HSE06 run on CaVO3, (100) film, about 8 Å thick finished: maximum spin magnetic moment on a single atom = 0.928 Bohr magnetons
HSEsol run on LiMnF4 (P21/c), (010) surface, 9.3 Å film finished: maximum spin magnetic moment on a single atom = 3.450 Bohr magnetons
PET-MAD-S 1.6 (machine-learned potential) run on CaZnSn (F-43m) finished: Voigt–Reuss–Hill shear modulus = 28.27 GPa, Hill-averaged Young's modulus = 70.30 GPa, second-order elastic constant C11 = 89.73 GPa, second-order elastic constant C12 = 23.59 GPa, second-order elastic constant C44 = 25.46 GPa, Voigt-Reuss-Hill Poisson ratio ν_VRH = 0.243
PBEsol run on rubidium sodium manganese hydride Rb2NaMnH6 (P-3m1, #164), (11-20) slab, d_slab = 8.9 Å (remark: doubtful: two programs disagree under PBEsol) finished: maximum spin magnetic moment on a single atom = 1.808 Bohr magnetons
HSE12s run on CdGaSbTe (R3m, #160) finished: calculated band gap = 0.65 eV
r²SCAN run on CdHg3Zn2S6 (P3m1), Al substituting for Zn (site 1 of 2), 25% Al finished: calculated energy of the lowest unoccupied state relative to the highest occupied state = 0.000 eV
r²SCAN run on ordered SrTa0.5Nb0.5O3 (P4/mmm, #123), neutral missing Ta atom (VTa), calculated in a cell of 40 atoms finished: average outward movement of the atoms coordinating the defect site = 0.141 Å, largest host-atom relaxation distance = 0.345 Å
PBEsol run on lanthanum ruthenium iron silicide La2RuFeSi4 (Amm2, #38), (0 1 0) slab, d_slab = 10.5 Å finished: density of states N(E) averaged over approximately E_F ± 0.2 eV = 0.722 states/eV per atom, near-E_F spin polarization = -18.37 %, maximum spin magnetic moment on a single atom = 1.418 Bohr magnetons
vdW-DF-C09 run on BaAg2SnS2Se2 (C2, #5) finished: effective mass of electrons = 0.24 m₀
r2SCAN+rVV10 run on intermetallic Nb2CuZn3 (P6_3/mmc, #194) finished: density of states N(E) averaged over approximately E_F ± 0.4 eV = 0.802 states/eV per atom
HISS run on vanadium niobium oxide VNbO4 (Cmm2, #35), (0 1 0) slab, d_slab = 10.0 Å (remark: doubtful: it includes the strain energy of another functional's geometry) finished: surface energy σ = 0.73 J m-2
HISS run on Ag2HgSnS3Te (Cm) finished: calculated smallest direct gap = 1.074 eV
BLYP run on CaCuIn2 (Cmcm) finished: density of states N(E) averaged over approximately E_F ± 0.2 eV = 0.347 states/eV per atom
PBEsol run on intermetallic MgRuGa, slab cut parallel to the (110) plane, around 14 Å in thickness finished: cell length a = 4.494 Å, b lattice parameter = 9.029 Å, average nearest-neighbor distance = 2.568 Å, vertical distance between the top and bottom atoms = 11.39 Å
r2SCAN+SOC run on Hf2AlN MAX phase, neutral N antisite on the Al site (NAl), calculated in a cell of 32 atoms finished: density of states N(E) averaged over approximately E_F ± 0.4 eV = 0.350 states/eV per atom
HSE06 run on MgYPt4Al2 (R-3m), (11-20) surface, 10.7 Å film finished: calculated band gap = 0.00 eV